- clean Cu(111) surface, reaction C2H2N3* + H2O → triazole + OH* at a full inhibitor layer of 1,2,4-triazole (bound by triazole → C2H2N3* + ½ H2; 5.4 per nm²), lateral cell area: 1.48 nm²: rev-vdW-DF2//r2SCAN+rVV10 (remark: r2SCAN+rVV10 missed its lab check on layers' densities and losses; from a constrained structure, not a true saddle) transition-state energy referenced to the reactants at infinite separation 0.09 eV
- amorphous Ta2O5 with 4.7 OH per nm², reaction O-H* + MoCl5 → O-MoCl4* + HCl at a full inhibitor layer of trimethoxy(propyl)silane (bound by Si(nPr)(OMe)3 + H* → SiC5H13O2* + CH4O; 1.6 per nm²), less one molecule per cell,, 1.27 nm² cell: HSE06-D3(BJ)//r2SCAN+rVV10 (remark: not checked against measurements; one patch of a glass that a learned potential made; the slab has a lower form) transition-state energy referenced to the reactants at infinite separation -1.04 eV, transition-state energy relative to the adsorbed state 0.50 eV, transition-state energy difference between the inhibited and uninhibited surfaces (inhibited − uninhibited, each at its best site) 1.41 eV, E(adsorbed products) − E(separated reactants) -1.76 eV, overall reaction energy, separated reactants to separated products -1.50 eV
- TiN(111), with a full layer of O in the places of the next N, and H on one O in three, reaction O-[C6H11]* + Ru(EtCp)2 → O-Ru(EtCp)* + [C6H11]EtCp (Ru(EtCp)2 = bis(ethylcyclopentadienyl)ruthenium) at a full inhibitor layer of 3-hexyne (bound by hexyne + H* → C6H11*; 3.1 per nm²), less one molecule per cell,, 1.62 nm² cell: rev-vdW-DF2//r2SCAN+rVV10 (remark: not checked against measurements; a surface atom is drawn up, over an unknown barrier; from a constrained structure, not a true saddle; other bonds change too) transition-state energy referenced to the reactants at infinite separation 5.00 eV, transition-state energy relative to the adsorbed state 5.50 eV
- ZnO(0001) (wurtzite, hydroxylated, bridging OH 5.6/nm²), reaction O-[C3H9Si]* + HfCl4 → O-HfCl3* + [C3H9Si]Cl at a full inhibitor layer of (dimethylamino)trimethylsilane (bound by SiMe3(NMe2) + H* → SiC3H9* + C2H7N; 2.8 per nm²), lateral cell area: 1.44 nm²: ωB97M-V//r2SCAN+rVV10 (remark: not checked against measurements; the polar slab has an unscreened field; the top may be a constrained point on the way into the layer) transition-state energy referenced to the reactants at infinite separation 0.06 eV
- clean W(110) surface, reaction Mo(cht)(CO)3 → C10H7MoO3* + H* (by C-H scission; Mo(cht)(CO)3 = tricarbonyl(cycloheptatriene)molybdenum) at a full inhibitor layer of pyridine (bound by pyridine → C5H4N* + ½ H2; 4.7 per nm²), lateral cell area: 1.48 nm²: optB88-vdW//r2SCAN+rVV10 (remark: not checked against measurements; the inhibitors move aside, over an unknown barrier; the reference layer relaxed to a lower form) transition-state energy referenced to the reactants at infinite separation 2.30 eV, transition-state energy relative to the adsorbed state 3.05 eV, transition-state energy difference between the inhibited and uninhibited surfaces (inhibited − uninhibited, each at its best site) 7.01 eV
- amorphous SiO2 surface with an OH density of 4.1 nm⁻², reaction O-H* + Cu(hfac)2 → O-Cu(hfac)* + Hhfac (Cu(hfac)2 = bis(hexafluoroacetylacetonato)copper) at a full inhibitor layer of (dimethylamino)trimethylsilane (bound by SiMe3(NMe2) + H* → SiC3H9* + C2H7N; 2.8 per nm²), less one molecule per cell,, lateral cell area: 1.45 nm²: optB88-vdW//r2SCAN+rVV10 (remark: not checked against measurements; an unconfirmed saddle; one patch of a glass that a learned potential made; the slab has a lower form) transition-state energy referenced to the reactants at infinite separation -0.02 eV, transition-state energy relative to the adsorbed state 1.28 eV, transition-state energy difference between the inhibited and uninhibited surfaces (inhibited − uninhibited, each at its best site) 0.56 eV
- bare Mo(110), reaction [C4H9S]* + InCp → C5H5* + [C4H9S]In (InCp = (cyclopentadienyl)indium) at a full inhibitor layer of butanethiol (bound by BuSH → C4H9S* + ½ H2; 5.9 per nm²), 1.54 nm² cell: r2SCAN+rVV10 (remark: not checked against measurements; a higher saddle may lie on the way; an unconfirmed saddle) transition-state energy referenced to the reactants at infinite separation 1.98 eV, transition-state energy relative to the adsorbed state 2.26 eV
- clean Ru(0001) surface, reaction [C6H5O]* + Ru(tmm)(CO)3 → [C6H5O]Ru(tmm)(CO)2* + CO (Ru(tmm)(CO)3 = tricarbonyl(trimethylenemethane)ruthenium) at a full inhibitor layer of phenol (bound by phenol → C6H5O* + ½ H2; 2.5 per nm²), lateral cell area: 1.57 nm²: rev-vdW-DF2//r2SCAN+rVV10 (remark: not checked against measurements) transition-state energy referenced to the reactants at infinite separation 1.31 eV, transition-state energy relative to the adsorbed state 1.82 eV, E(adsorbed products) − E(separated reactants) 0.87 eV, overall reaction energy, separated reactants to separated products 1.05 eV
- amorphous Al2O3 surface with an OH density of 7.2 nm⁻², reaction O-H* + MoCl5 → O-MoCl4* + HCl at a full inhibitor layer of phenylphosphonic acid (bound by PhPO3H2 + OH* → PC6H6O3* + H2O; 3.6 per nm²), lateral cell area: 1.11 nm²: rev-vdW-DF2//r2SCAN+rVV10 (remark: not checked against measurements; a higher saddle may lie on the way; one patch of a glass that a learned potential made; the slab has a lower form) transition-state energy referenced to the reactants at infinite separation 3.01 eV, transition-state energy relative to the adsorbed state 3.85 eV, transition-state energy difference between the inhibited and uninhibited surfaces (inhibited − uninhibited, each at its best site) 4.03 eV
- OH-terminated disordered RuO2 layer on Ru(0001) at 3.8 OH/nm², modelling native ruthenium oxide, reaction Ru(EtCp)2 → C14H17Ru* + H* (by C-H scission, and then H2O leaves to the gas; Ru(EtCp)2 = bis(ethylcyclopentadienyl)ruthenium) at a full inhibitor layer of pyridine (bound by pyridine → pyridine*; 1.9 per nm²), lateral cell area: 1.57 nm²: r2SCAN+rVV10 (remark: not checked against measurements; one patch of a glass that a learned potential made; the reference layer relaxed to a lower form) transition-state energy referenced to the reactants at infinite separation -0.10 eV, transition-state energy relative to the adsorbed state 1.07 eV, transition-state energy difference between the inhibited and uninhibited surfaces (inhibited − uninhibited, each at its best site) 0.32 eV, E(adsorbed products) − E(separated reactants) -0.69 eV, overall reaction energy, separated reactants to separated products 0.24 eV
- aminated monoclinic HfO2(001) with 3.8 × 10¹⁴ cm⁻² bridging NH2 and 3.8 × 10¹⁴ cm⁻² bridging OH, reaction [C6H6N]* + MoO2Cl2 → Cl* + [C6H6N]MoO2Cl at a full inhibitor layer of aniline (bound by aniline + NH2* → C6H6N* + NH3; 3.8 per nm²), lateral cell area: 1.06 nm²: rev-vdW-DF2//r2SCAN+rVV10 (remark: not checked against measurements; an unconfirmed saddle; the slab has a lower form) transition-state energy referenced to the reactants at infinite separation 0.74 eV, transition-state energy relative to the adsorbed state 1.15 eV
- bare WC(0001), W termination, reaction Ru(tmm)(CO)3 → Ru(tmm)(CO)2* + CO* (Ru(tmm)(CO)3 = tricarbonyl(trimethylenemethane)ruthenium), lateral cell area: 0.88 nm²: rev-vdW-DF2//r2SCAN+rVV10 (remark: r2SCAN+rVV10 missed its lab check on barriers; a lower path may exist) transition-state energy referenced to the reactants at infinite separation -5.48 eV
- clean Ir(111) surface, reaction Ru(EtCp)2 → C14H17Ru* + H* (by C-H scission; Ru(EtCp)2 = bis(ethylcyclopentadienyl)ruthenium), lateral cell area: 1.02 nm²: RPBE//r2SCAN+rVV10 (remark: r2SCAN+rVV10 missed its lab check on barriers; a higher saddle may lie on the way; crowded by its periodic images) transition-state energy referenced to the reactants at infinite separation 1.74 eV
- bare cubic TaN(100), distorted, reaction Ru(C6H6)(chd) → C12H13Ru* + H* (by C-H scission, on the surface's metal atoms; Ru(C6H6)(chd) = (benzene)(1,3-cyclohexadiene)ruthenium), 1.54 nm² cell: rev-vdW-DF2//r2SCAN+rVV10 (remark: r2SCAN+rVV10 missed its lab check on barriers; a higher saddle may lie on the way; a lower path may exist; a structure isn't fully relaxed; its electronic state is in doubt; the ideal slab's distortion is peculiar to this cell) transition-state energy referenced to the reactants at infinite separation -1.11 eV
- amorphous Si3N4 with 4.3 NH2 and 4.3 NH per nm², carrying the product of RuCpEt(CO)2 → RuC9H10O2* (with new covalent bonds), reaction Ru(C5H5)Et(CO)2* + H2 → RuH(C5H5)(CO)2* + C2H6, 1.16 nm² cell: r2SCAN+rVV10 (remark: not checked against measurements; a higher saddle may lie on the way; an approximate top, which may be no true saddle; its edge-sharing tetrahedra may be unusually reactive; one patch of a glass that a learned potential made; the reference surface relaxed to a lower form; the slab has a lower form) transition-state energy referenced to the reactants at infinite separation 1.79 eV
- pristine Si–Co–Si trilayer-terminated CoSi2(111), reaction [C5H14NSi]* + Ru(tmm)(CO)3 → [C5H14NSi]Ru(tmm)(CO)2* + CO (Ru(tmm)(CO)3 = tricarbonyl(trimethylenemethane)ruthenium) at a full inhibitor layer of (dimethylamino)trimethylsilane (bound by SiMe3(NMe2) → SiC5H14N* + H*; 2.7 per nm²), less one molecule per cell,, lateral cell area: 1.10 nm²: optB88-vdW//r2SCAN+rVV10 (remark: not checked against measurements; from a constrained structure, not a true saddle) transition-state energy referenced to the reactants at infinite separation 1.93 eV, transition-state energy relative to the adsorbed state 2.90 eV
- amorphous MoO3, OH coverage 4.1 nm⁻² (native MoOx model), reaction [C6H6N]* + Ru(tmm)(CO)3 → [C6H6N]Ru(tmm)(CO)2* + CO (Ru(tmm)(CO)3 = tricarbonyl(trimethylenemethane)ruthenium) at a full inhibitor layer of aniline (bound by aniline + OH* → C6H6N* + H2O; 2.7 per nm²), less one molecule per cell,, lateral cell area: 1.46 nm²: HSE06-D3(BJ)//r2SCAN+rVV10 (remark: not checked against measurements; a structure isn't fully relaxed; from a constrained structure, not a true saddle; one patch of a glass that a learned potential made) transition-state energy referenced to the reactants at infinite separation 1.18 eV, transition-state energy relative to the adsorbed state 2.27 eV
- OH-covered wurtzite CoO(0001) (5.7 bridging OH/nm²) as a model for the native oxide on Co, reaction [C4H9S]* + MoO2Cl2 → Cl* + [C4H9S]MoO2Cl at a full inhibitor layer of butanethiol (bound by BuSH + OH* → C4H9S* + H2O; 5.7 per nm²), less one molecule per cell,, lateral cell area: 1.40 nm²: HSE06-D3(BJ)//r2SCAN+rVV10 (remark: not checked against measurements; from a constrained structure, not a true saddle; its electronic state is in doubt; the top may be a constrained point on the way into the layer) transition-state energy referenced to the reactants at infinite separation 0.43 eV
- clean Co(0001) surface, reaction Mo(PhEt)2 → C16H19Mo* + H* (by C-H scission; Mo(PhEt)2 = bis(ethylbenzene)molybdenum), lateral cell area: 1.47 nm²: rev-vdW-DF2//r2SCAN+rVV10 (remark: r2SCAN+rVV10 missed its lab check on barriers; a higher saddle may lie on the way; a lower path may exist; a structure isn't fully relaxed) transition-state energy referenced to the reactants at infinite separation -1.22 eV
- Si0.5Ge0.5(100)-(2×1) slab with one H adsorbed on each atom of the surface dimers, reaction Si-H* + Hf(NEtMe)4 → Si-Hf(NEtMe)3* + HNEtMe (Hf(NEtMe)4 = tetrakis(ethylmethylamido)hafnium), lateral cell area: 1.22 nm²: ωB97M-V//r2SCAN+rVV10 (remark: r2SCAN+rVV10 missed its lab check on barriers; one random arrangement of the alloy) transition-state energy referenced to the reactants at infinite separation -0.16 eV